Simulation summary

Crystal, Space group, System, Theory, Remark, Result
amorphous SiBCN network in which 8% of the atoms are hydrogen (simulation cell Si28B24N54C8H10), -, one Ne atom, PBE0-D3(BJ) on r2SCAN+rVV10 geometries, not checked against measurements; the glass is a bond-switching model, "ΔE_sol (free gas → lowest-energy site, negative if exothermic, median over 5 cells) -0.09 eV"
dissociation of SiClF3* into SiClF2* and F* on Si-terminated hexagonal MoSi2(10-11), -, -, harmonic transition-state theory on RPBE//rev-vdW-DF2, -, "log10 of the reverse rate constant in s⁻¹ at 300 °C, per site at unit coverages 3.4; reactive sticking coefficient at 300 °C (log10) -15.1"
phosphosilicate glass with one P to eight Si (modelled as Si32P4O74), -, "reaction P=O + NH3 → P(NH2)-OH of one molecule with one P=O bond, at one 1.45 Å bond picked for a low transition state and for a low product, with the attacked P bonded to 4 O, and the double bond's O to 1 P", r2SCAN+rVV10, this method missed its lab check on reaction energies; the glass is a bond-switching model, "ΔE_rxn (vs. free molecule + empty glass, negative = favourable) -0.03 eV"
W, "Im-3m, #229", "indium replacing tungsten at the pure edge (1/2)⟨111⟩ dislocation, dislocation with b = 1/2⟨111⟩ lying along ⟨112⟩ in the (110) slip plane, defect–image distance 7.7 Å along the line", GGA-PBEsol, the same calculation in r2SCAN missed its lab check, "defect–dislocation interaction energy, with attraction counted as positive 1.50 eV"
gaseous 4-methylamino-3-penten-2-one (Hacnac), -, "C atom (bonded to 3 H and N), isolated molecule", r2SCAN on r2SCAN+rVV10 geometries, -, "ground-state QTAIM charge of C 0.38 e; final-state Bader charge of C, including the core-hole charge -0.73 e"
an isolated pair of neutral K and Ni atoms, -, "lowest electronic state found, relative to the separate atoms", scalar-relativistic r2SCAN, not checked against measurements, E_int at R = 1.1 Å 39.33 eV; E_int at R = 1.2 Å 24.03 eV; E_int at R = 1.3 Å 14.29 eV; E_int at R = 1.4 Å 8.250 eV; E_int at R = 1.5 Å 4.603 eV; E_int at R = 1.6 Å 2.469 eV
"amorphous Si3N4 with NH2 and NH surface densities of 4.3 and 4.3 nm⁻², respectively", -, "F atom (bonded to Hf; accepting an H bond from N; F-Hf 1.95 Å) of intact adsorbed HfF4, adsorbed at an areal density of 0.86/nm²", r2SCAN+rVV10, "one small patch, and a learned potential made the glass; the surface is metastable, as it has a lower form", "H-bond distance as acceptor, measured to the H on the donor N 2.05 Å; height above the topmost non-hydrogen atom of the adsorbate-free surface 0.5 Å"
Sn5Na, "P-421m, #113", geometry optimized at the r²SCAN level, GGA-PBEsol, -, areal ballistic conductance for transport normal to the (001) plane 0.0557 ×10¹⁵ S/m²; areal ballistic conductance for transport normal to the (100) plane 0.296 ×10¹⁵ S/m²; areal ballistic conductance for transport normal to the (110) plane 0.341 ×10¹⁵ S/m²; areal ballistic conductance for transport normal to the (101) plane 0.249 ×10¹⁵ S/m²; areal ballistic conductance for transport normal to the (111) plane 0.309 ×10¹⁵ S/m²
"Si(100)-2×1:H, with a single H on every dimer atom", -, "reaction Si-H* + Si3H8 → Si-SiH(SiH3)2* + H2, supercell area of 1.18 nm²", rev-vdW-DF2//r2SCAN+rVV10, r2SCAN+rVV10 missed its lab check on barriers, "activation energy from the adsorbed state 2.14 eV; transition-state level, with the zero of energy at the separated reactants 1.69 eV"
rutile TiO2 with 1 Si for Ti in 8 formula units, -, "stress-free, space group C2/m, the ideal rutile cell's axes a ≤ b", PBEsol on r2SCAN+rVV10 geometries, not checked against measurements, site-averaged aa component of the Ti Born effective charge tensor 5.90 e; mean Born charge of titanium in the b direction 5.90 e; mean Born effective charge Z*_cc of Ti 7.21 e; site-averaged aa component of the Si Born effective charge tensor 4.70 e; mean Born charge of silicon in the b direction 4.70 e; mean Born effective charge Z*_cc of Si 5.33 e
"freestanding (111)-oriented HfO2 thin film 5 cation layers thick, cut from the ferroelectric orthorhombic Pca2_1 phase", -, "polar axis: c, biaxial strain: +1.5%, adsorbates: none", one-shot HSE06 on r2SCAN+rVV10 orbitals and geometries, not checked against measurements; the k-mesh can miss a band edge, ionisation energy E_I on the P+ side 6.02 eV; ionisation potential at the negatively polarised face 7.84 eV; E_vac − E_CBM at the positive polar face 1.89 eV; χ (P⁻ surface) 3.71 eV; calculated VBM–CBM gap (counting any surface states) 4.1 eV
V_O point defect at the 180° DW on (100) in o-Hf0.5Zr0.5O2 (Pca2_1), -, "tetragonal distortion pattern retained, polar layers in registry, alternating cation planes along [001], q = +2, defect at fractional coordinates (0.25, 0.25, 0.25) of the nonpolar parent, 4-coordinate O site, 51 Å² of wall per defect", r2SCAN on r2SCAN+rVV10 geometries, "not checked against measurements; the periodic cell distorts the wall's potential step; the wall slides freely from some places; the fixed cell favours places midway through a step; uncorrected for its images' field, which can attract the wall", defect–domain-wall binding energy (positive = attractive) 0.534 eV
HfSiO4, "I41/amd, #141", "Si-on-Hf antisite defect, charge +1, spin 1/2, about C1 symmetry, nucleus: Si with 4 O at 1.57 to 1.67 Å, 1.67 Å from the atom with the most spin", HSE, "a lower, rearranged state exists", spin density integrated over the atom's Voronoi cell -0.015 electrons; N_s↑ − N_s↓ in the atom's PAW sphere -0.004 electrons; p-orbital spin population in the atom's PAW sphere -0.010 electrons; N_d↑ − N_d↓ in the atom's PAW sphere -0.005 electrons
amorphous In-Ga-Zn oxide (In:Ga:Zn = 1:1:4), -, "O atom (bonded to 2 In and 1 Zn; to 2 In and 2 Zn without the defect; 2.97 Å from the defect) at interstitial H (charge +1; as a hydroxyl; nearest metals Zn at 2.3 Å, Ga at 2.5 Å, Zn at 2.5 Å, In at 2.6 Å and Zn at 2.9 Å)", r²SCAN, such values missed their lab check; a learned potential made the glass; includes a lasting rearrangement of the glass, nuclear quadrupole coupling constant C_Q of ¹⁷O -3.02 MHz; EFG asymmetry parameter η 0.86
glassy GaF3, -, "top Ga atom (originally bonded to 5 F) carrying 3 acac (the surface has 3 F fewer), cell area 1.39 nm²", r2SCAN+rVV10, a state may be metastable; crowded by its periodic images; one site of one small amorphous model, "Bader atomic charge of Ga 2.13 e; Q_Bader(ligands, total) -1.79 e; displacement of the Ga atom away from the surface 0.59 Å; bond length from the Ga atom to its nearest bonded surface atom 1.94 Å; remaining back-bond count of the Ga atom to the surface 2"
the reaction CH2CH* → C2H2* + H* on Si-terminated tetragonal WSi2(112), -, -, RPBE//rev-vdW-DF2, not checked against measurements, "surface reaction energy ΔE, each adsorbate in its own cell 0.10 eV"